Computed values

According to DFT (r2SCAN), GaGd3O6(110) surface in Cmc21 has a surface energy of 1.06 J/m². According to DFT (r2SCAN), the (10-2) surface of Na2Mg2O3 in P21/c has a surface energy of 0.80 J/m². At the DFT (r2SCAN) level, AlHf3C(130) surface in Cmcm shows a surface energy of 2.06 J/m². According to DFT (r2SCAN), SnCdAsP(001) surface in Cc has a surface energy of 0.68 J/m². At the r²SCAN+rVV10 level, calcite-type MgCO3(10-14) surface shows a surface energy of 0.78 J/m². According to r²SCAN+rVV10, WTa4(110) surface in I4/m has a surface energy of 3.14 J/m². At the r²SCAN+rVV10 level, chalcopyrite AlAgSe2(102) surface in I-42d shows a surface energy of 0.59 J/m². At the DFT (r2SCAN) level, Fe13Si2(11-2) surface in P-1 shows a surface energy of 2.35 J/m². At the DFT (r2SCAN) level, Na2Sb4O11(11-23) surface in R-3c (remark: may be polar) shows a surface energy of 1.27 J/m². According to DFT (r2SCAN), Hf7N8(11-2) surface in P-1 has a surface energy of 1.59 J/m². At the r²SCAN+rVV10 level, the (210) surface of CuAu-ordered GaAlAs2 in P-4m2 shows a surface energy of 1.18 J/m². At the DFT (r2SCAN) level, KPO2F2(211) surface in Pnma shows a surface energy of 0.17 J/m².